Calculations on Cu2MgSiSe2S2 (Fmm2) with DFT-r2SCAN (remark: signs depend on the cell's orientation) yield a lattice-mediated part of the Pockels coefficient r51 of 0.61 pm/V, a lattice-mediated part of the Pockels coefficient r42 of -0.24 pm/V, a lattice-mediated part of the Pockels coefficient r33 of 0.20 pm/V, a lattice-mediated part of the Pockels coefficient r23 of 0.13 pm/V and a lattice-mediated part of the Pockels coefficient r13 of 0.07 pm/V.